First-principles data

Ru2NiAl4 (#166) by PBEsol => lowest ω_opt(Γ) (< 0 if imaginary) 94.54 cm^-1
Ta2NbAsO10 (Cm) by PET-OMat-S (machine-learned potential) => G_VRH 67.33 GPa, Young's modulus (Voigt–Reuss–Hill average) 173.0 GPa, ν (Hill average) 0.285, longitudinal wave speed c_L in a polycrystal 6.016 km s⁻¹, polycrystalline shear wave velocity 3.299 km s⁻¹, Debye temperature (elastic) 463.1 K